Computed values

SevenNet-0 (machine-learned potential) gives hexagonal YBa3 [P-6m2] (remark: without LO-TO splitting) a top optical phonon of 83 cm-1.
r2SCAN meta-GGA predicts that Fr2WOCl5 [I4mm] (at 8 GPa) (remark: without LO-TO splitting) has a top optical phonon of 957 cm-1.
HSE06 hybrid DFT gives orthorhombic MoCr2Nb2Ta [Cmmm] ((010) biaxial strain, ε_∥ = +2.4%, ε_⊥ = 0) (remark: without LO-TO splitting) a top optical phonon of 246 cm-1.
r2SCAN meta-GGA predicts that R-Nb2O5 (uniaxially strained by +2% along [010]) (remark: without LO-TO splitting) has a top optical phonon of 820 cm-1. As measured, unstrained Nb2O5 (N, C2/m) has a highest zone-centre phonon of 995 cm⁻¹ (298 K).
DFT (PBEsol) gives cubic AuCaSrSb [F-43m] (uniaxially strained by +1.5% along [100], zero transverse strain) (remark: without LO-TO splitting) a top optical phonon of 151 cm-1.
DFT (PBEsol) gives Cd3Zn2Se2Te3 [Imm2] (+2% biaxial strain in the (010) plane) (remark: without LO-TO splitting) a top optical phonon of 192 cm-1.
r2SCAN meta-GGA gives rhombohedral Al3Ga4NSb6 [R3m] (remark: without LO-TO splitting) a top optical phonon of 587 cm-1.
BEEF-vdW predicts that 1T-NbSe2 (8 GPa) (remark: without LO-TO splitting) has a top optical phonon of 319 cm-1.
PET-OMAD-S (machine-learned potential) gives orthorhombic CaB2C2 [Pnnm] (remark: without LO-TO splitting) a top optical phonon of 1063 cm-1.
DFT (PBEsol) gives rhombohedral BaSiF6 [R-3m] (uniaxially strained by +2% along [0001]) (remark: without LO-TO splitting) a top optical phonon of 695 cm-1.
PBEsol+SOC predicts that cubic GaAgCsFrCl6 [F-43m] (remark: without LO-TO splitting) has a top optical phonon of 270 cm-1.
DFT (PBEsol) gives tetragonal Ni5TiP [P4/mmm] (remark: without LO-TO splitting) a top optical phonon of 396 cm-1.